First-principles data

We ran PBEsol on In3Te [Pnma] and found that its E_form is -0.11 eV/atom. When BaHOBr [Pnma] is calculated with r2SCAN, the E_form is -2.26 eV/atom. When ordered PbSn2Zn0.5Hg0.5Se4 [C2/m] is calculated with HSE06 (remark: doubtful: it includes the strain energy of another functional's geometry), the E_form is -0.39 eV/atom. When CsK2NaAu2As2 [Pm] is calculated with PBEsol, the E_form is -0.44 eV/atom. We ran vdW-DF2 on MgSc2Se [R-3m] (remark: doubtful: it includes the strain energy of another functional's geometry) and found that its E_form is -0.67 eV/atom. When Hg2Mo2NiIr3 [I4mm] is calculated with optB88-vdW (remark: doubtful: it includes the strain energy of another functional's geometry), the E_form is 0.03 eV/atom. We ran LDA on a sheet of Pt4SSe4Te3 [Pm] (1 layer) (remark: doubtful: it includes the strain energy of another functional's geometry) and found that its E_form is -0.22 eV/atom. We ran r2SCAN on ordered Sn0.5Ge0.5Te0.125S0.125Se0.75 [Pm] and found that its E_form is -0.26 eV/atom. When SnPtS2Te2 [Pm] is calculated with rVV10 (remark: doubtful: it relaxed to a cell whose proportions differ from the given one's by over 8%), the E_form is -0.30 eV/atom. When Sc3AsTe [P2_1/m] is calculated with PET-MAD-S 1.6 (machine-learned potential), the E_form is -1.18 eV/atom. When Mg6Sb2N [Fm-3m] is calculated with LDA, the E_form is -0.53 eV/atom. When Ga5BN6 [P-62m] is calculated with PET-MAD-S 1.6 (machine-learned potential) (remark: doubtful: it includes the strain energy of another functional's geometry), the E_form is -0.34 eV/atom. When Fe9Al7In5 [P1] is calculated with PET-OMat-S (machine-learned potential), the E_form is -0.07 eV/atom. When V5Ni [Cmmm] is calculated with HSE06 (remark: doubtful: it includes the strain energy of another functional's geometry), the E_form is -0.05 eV/atom. We ran HSE06 on RbScS2 [R-3m] and found that its E_form is -1.93 eV/atom. When PtBi2Se [R-3m] is calculated with PBEsol, the E_form is -0.23 eV/atom.